Simulation summary

RPBE//rev-vdW-DF2 gives the reaction Ru(PhEt)(chd)* + O* → Ru(PhEt)* + cyclo[CH(O)CH2CH2CHCHCH]* on Ru(0001) (PhEt: ethylbenzene, chd: 1,3-cyclohexadiene) (remark: this method puts whole depositions too far uphill) a reaction energy (each species adsorbed separately) of -1.17 eV. r2SCAN predicts that O segregant at the Ti-terminated Cu(111)/TiN(111) coincidence interface (one impurity atom per 0.66 nm², near-coincidence match of 4:3 surface cells, in-plane rotation 30°, misfit accommodated by straining TiN -2.4% and -2.4%) (remark: not checked against measurements; an idealized interface, with no sites tried inside the TiN; the conductor would break within itself first) has a free-surface segregation energy from an interstitial site in bulk Cu (negative if bound) (solute on the Cu fracture surface) of -1.87 eV. r2SCAN+rVV10//rev-vdW-DF2 predicts that RuO3(OH)(ads) → RuO3(ads) + OH(ads) on RuAl(100) with Al termination (remark: the same calculation in rev-vdW-DF2 missed its lab check) has an activation barrier from the adsorbed reactant of 0.48 eV. PBE0-D3(BJ)//ωB97X-D3(BJ) gives the gas-phase dissociation Fe(CO)4(CNMe) → Fe(CO)3(CNMe) + CO (CNMe: methyl isocyanide) (remark: not checked against measurements; the double hybrid and the other functionals disagree; a ground state's spin is unsure) a bond dissociation energy at 0 K of 1.60 eV. transition-state theory on HSE06-D3(BJ)//r2SCAN+rVV10 gives MoOCl4 adsorbed on a full inhibitor layer of acetic acid (bound by AcOH + OH* → C2H3O2* + H2O; 3.4 per nm²) on a-SiO2 with a surface OH coverage of 4.1 per nm² (1.45 nm² supercell) (remark: not checked against measurements; one patch of a glass that a learned potential made; the slab has a lower form; with estimated vibrations) a Arrhenius activation energy of molecular desorption (400 °C) of 1.09 eV, a log10 of the rate constant of molecular desorption in s⁻¹ (250 °C) of 7.6, a log10 of the rate constant of molecular desorption in s⁻¹ (400 °C) of 10.0 and a log10 of the rate constant of molecular desorption in s⁻¹ (550 °C) of 11.4. LC-ωPBE-D3(BJ)/SMD//B3LYP-D4 gives Si–Si bond breaking by NH3 attack on Si(OH)3-SiH3 in water (cluster model for Si) (explicit solvation by 3 further H2O, 1 mol dm⁻³ etchant, associative mechanism as an alternative to the lowest route found) (remark: this method missed its lab check) a Gibbs energy barrier at 25 °C (largest rise from the reactants or any minimum reached first) of 113.7 kJ/mol. ωB97M-V//ωB97X-D3(BJ) gives the unimolecular decomposition TaF5(OH2)⁻ → F⁻ + TaF4(OH2) in vacuum (remark: not checked against measurements) a dissociation energy at 0 K of 3.61 eV. r2SCAN gives O vacancy near the amorphous HfO2/amorphous InGa3Zn2O8 interface (0.1 Å into the amorphous HfO2 from interface 2, total charge +2, reaction: H in the O vacancy + H on a nearby anion → the vacancy + H2) (remark: one path at one site in one model; the reactants have a lower arrangement; not checked against measurements) a forward barrier of 0.67 eV and a reaction energy (final less initial state) of 0.45 eV. PBEsol gives Ruddlesden-Popper Ba3Zr2O7 ((001) film at -2% biaxial strain, space group Ccce) (remark: not checked against measurements) a lowest zone-center optical phonon (24-atom cell, no LO-TO splitting) of 56 cm-1 and a highest zone-center optical phonon (24-atom cell, no LO-TO splitting) of 809 cm-1. r2SCAN-D4//ωB97M-V predicts that the gas-phase reaction NbH5 + NH3 → NbH4(NH2) + H2 (remark: not checked against measurements; the reactants first form a complex; the barrier from the reactants' complex may be much higher) has an activation enthalpy at 298 K (one step, from separated reactants) of -64.0 kJ/mol. optB86b-vdW on r2SCAN geometries predicts that Ru_Si in titanium disilicide (TiSi2) in No. 70 (rich conditions defined by equilibrium with the elemental solids or by vacancy formation energies falling to zero, other intermetallic or compound phases disregarded) (remark: not checked against measurements) has a solution energy (Ti-rich, Ru from bulk Ru) of 0.51 eV and a solution energy (Si-rich, Ru from bulk Ru) of 1.33 eV. HSE06 + Boltzmann transport with a constant mean free path predicts that LuPdGa in No. 62 (r2SCAN cell and atomic positions, with c > a > b) (remark: the same calculation in r2SCAN missed its lab check; a component's sign depends on the scattering that is assumed; may not be converged; so anisotropic that a polycrystal's value can lie far from the mean) has an ordinary weak-field Hall coefficient at 295 K (negative if electron-like) (field along a) of 1.44 ×10⁻¹⁰ m³/C, an ordinary weak-field Hall coefficient at 295 K (negative if electron-like) (field along b) of 0.067 ×10⁻¹⁰ m³/C, an ordinary weak-field Hall coefficient at 295 K (negative if electron-like) (field along c) of -0.334 ×10⁻¹⁰ m³/C and an ordinary weak-field Hall coefficient at 295 K (negative if electron-like) (averaged over directions) of 0.392 ×10⁻¹⁰ m³/C. optB88-vdW//rev-vdW-DF2 predicts that the reaction cyclo[C(CH2CH3)(SiCl3)CHCHCHCH]* → (EtCp)* + SiCl3* on Ni/Si-terminated NiSi(010) (axes b < a < c) (remark: the same calculation in rev-vdW-DF2 missed its lab check; the barrier may be too low, as DFT didn't follow the whole path) has an activation barrier from the adsorbed reactant of 1.78 eV and an energy of the transition state relative to the gas-phase reactant of -0.33 eV. LAK + Boltzmann transport with a constant mean free path gives ZrAu3 in No. 59 (after r2SCAN structural relaxation, unit cell with a < c < b) (remark: not checked against measurements) a transverse orbital magnetoresistance Δρ/ρ (averaged over three axes, with field times mean free path at 100 T nm) of 2.1 %, a transverse orbital magnetoresistance Δρ/ρ (averaged over three axes, with field times mean free path at 1000 T nm) of 43 %, a longitudinal orbital magnetoresistance Δρ/ρ (averaged over three axes, with field times mean free path at 100 T nm) of 1.3 % and a longitudinal orbital magnetoresistance Δρ/ρ (averaged over three axes, with field times mean free path at 1000 T nm) of 19 %. transition-state theory on r2SCAN+rVV10 predicts that the reaction Si-OH + H2 → Si-H + H2O of one molecule with one Si-OH bond in amorphous SiO2 with one OH group to six Si (modelled as Si36O75H6) (at one 1.62 Å bond picked for a low transition state, with the attacked Si bonded to 4 O, and the leaving O to 1 H and 1 Si at an angle of 114° to the bond) (remark: not checked against measurements; the glass is a bond-switching model; the highest of 2 saddles; no tunnelling or back reaction) has a log10 of the prefactor in s⁻¹ (including the zero-point term, 900 °C) of 9.6. transition-state theory on r2SCAN+rVV10 predicts that Ge2H6 adsorbed on non-crystalline Si3N4 with 4.3 surface NH2 and 4.3 surface NH per square nanometer (surface cell area 1.16 nm², p = 10 Pa) (remark: not checked against measurements; one patch of a glass that a learned potential made; the slab has a lower form) has a log10 of the equilibrium fractional coverage by the intact molecule, ignoring reactions (250 °C) of -8.0. HSE06 on r2SCAN geometries predicts that an O atom (bonded to 1 In and 3 Zn; 3.74 Å from the defect) at an O vacancy holding one H (charge -1; as H on metal; the missing O was bonded to 1 In, 1 Ga and 2 Zn; nearest metals Zn at 1.6 Å, In at 2.0 Å, In at 2.2 Å, Zn at 2.3 Å and Ga at 3.0 Å) in amorphous phase of In-Ga-Zn-O with 4:2:3 cation stoichiometry (remark: such values missed their lab check; a learned potential made the glass; it may ionize in a larger cell; metals trap two of the electrons, and in HSE06 such forms are almost never as stable as charge +1) has a quadrupole coupling C_Q of ¹⁷O of -3.48 MHz. r2SCAN+rVV10 predicts that SiH2(NEt2)2 adsorbed on hydroxylated rutile SnO2(110), with 4.7 terminal OH and 4.7 bridging OH per nm² (molecular adsorption, coverage 0.58 nm⁻²) (remark: not checked against measurements; the gap nearly closes, so it's sensitive to the cell and method; depends on the slab's thickness; at best metastable, as a reacted form is lower in r2SCAN+rVV10) has an adsorption energy (negative if bound) of -0.88 eV. ωB97X-D3(BJ) gives gaseous Sn(allyl)Cl3 (name: (allyl)trichlorotin) a zero-point energy of 2.031 eV. LAK on r2SCAN geometries gives Bi-doped SiGe (F-43m, 6.25% of Ge sites substituted, 1.5×10²¹ cm⁻³) (ordered alloy, neutral dopants in a periodic supercell, undoped r2SCAN lattice parameters, without SOC) (remark: the same calculation in HSE06 missed its lab check; the sampled k-points may miss some valleys) an optical effective mass of the electrons of 0.400 m_e and a unscreened plasma energy of 2.25 eV. PBEsol predicts that defect-pyrochlore-type PbTiO3 (fully optimized at 0 GPa) (remark: not checked against measurements; functionals give different forms of the perovskite cell; the defect-pyrochlore cell's phonons weren't tested) has an energy relative to the perovskite phase of 442.9 meV per formula unit. r2SCAN + Boltzmann transport with a constant relaxation time predicts that YCBr in No. 12 (r2SCAN cell and atomic positions, with c > a > b) (remark: this method missed its lab check on Hall coefficients for a constant mean free path; without dispersion, so weakly bound layers or chains may lie too far apart; so anisotropic that a polycrystal's value can lie far from the mean; numerically unsure, as it hardly conducts in one direction) has an ordinary weak-field Hall coefficient at 295 K (negative if electron-like) (averaged over directions) of -1.87 ×10⁻¹⁰ m³/C. r2SCAN+rVV10//rev-vdW-DF2 gives the Ti(NH)F2*-to-Ti(HF)NF* step over the N/Ti-terminated TiN(100) facet (remark: this method puts whole depositions too far uphill) a reaction energy (each species adsorbed separately) of 2.63 eV. rev-vdW-DF2 gives the reaction Rh(cyclo[CCHCHCHCH])(C2H4)2* → Rh(C2H4)2* + cyclo[CCHCHCHCH]* on Rh(111) (remark: the saddle has no imaginary mode on a rigid slab) a Rh-C distance in the transition state (breaking bond) of 2.85 Å, a net Bader charge on the adsorbate in the transition state of -0.08 e and a zero-point correction to the forward barrier of 0.01 eV.